Calculated properties

* InMg₂AgTe₄ (I-42m, no. 121): r2SCAN+rVV10 rms displacement along one axis at 298 K (Ag) 0.180 Å, rms displacement along one axis at 298 K (Mg) 0.147 Å, rms displacement along one axis at 298 K (In) 0.135 Å, rms displacement along one axis at 298 K (Te) 0.134 Å
* In₂CaO₄ (Cmcm, no. 63), holes: HSE06 + spin-orbit coupling Seebeck coefficient at 300 K (doping 1e+18 per cm³) 652 μV/K, Seebeck coefficient at 300 K (doping 1e+19 per cm³) 456 μV/K, Seebeck coefficient at 300 K (doping 1e+20 per cm³) 275 μV/K, Seebeck coefficient at 300 K (doping 1e+21 per cm³) 137 μV/K